crystal & symmetry & system & method & work function [eV] \\
\hline
Sc5NiPd4 & P4/mmm & (100) surface, ending in 5 Sc over NiPd4 & r2SCAN & 3.57 \\
tetragonal Pd$_7$MnP$_2$ & I4/mmm, #139 & (101) slab, terminated by Pd over P & r2SCAN & 4.77 \\
L12 trititanium aluminide & - & (110) slab, terminated by 2 Ti over TiAl & r2SCAN & 3.29 \\
MgHf2In3 & Cmmm & (010) surface, ending in MgIn over Hf & r2SCAN & 4.20 \\
YNiSi & Pnma & (100) surface, ending in Y over NiSi & r2SCAN & 2.37 \\
orthorhombic GaMg$_4$Sr & Cmcm, #63 & (010) slab, terminated by Mg over Sr & r2SCAN & 3.10 \\
C40 tantalum digermanide & P6$_4$22, #181 & (10$\bar{1}$0) slab, terminated by Ta over 2 Ge & r2SCAN & 3.94 \\
hexagonal GaNiHf & P$\bar{6}$2m, #189 & (11$\bar{2}$0) slab, terminated by half a layer of Ga over 2 Ga & r2SCAN & 4.26 \\
tetragonal Al$_5$Ni$_2$Zr & I4/mmm, #139 & (101) slab, terminated by Al over Ni & r2SCAN & 4.54 \\
HfTi3N4 & Cmmm & (010) surface, ending in HfTiN2 over Ti2N2 & r2SCAN & 2.37 \\
tetragonal IrRh$_3$Sr$_2$Sb$_4$ & P$\bar{4}$m2, #115 & (001) slab, terminated by half a layer of Sr over Rh & r2SCAN & 2.47 \\
orthorhombic ZnPd$_2$CaSr & Imm2, #44 & (101) slab, terminated by Zn over Ca & r2SCAN & 3.17 \\
rhombohedral ZnPt$_2$RhSc$_4$ & R$\bar{3}$m, #166 & (10$\bar{1}$1) slab, terminated by Sc over Pt, Sc and Rh & r2SCAN & 3.21 \\
orthorhombic Yb$_2$PbS$_4$ & Pnma, #62 & (001) slab, terminated by S over S and Pb & r²SCAN+rVV10 & 5.03 \\
orthorhombic Bi$_2$TiZr$_3$ & Immm, #71 & (101) slab, terminated by half a layer of Zr over Bi & r2SCAN & 3.62 \\
Ag2Ga & P-62m & (10-10) surface, ending in Ag over Ga, Ag and Ag2Ga & r2SCAN & 4.45 \\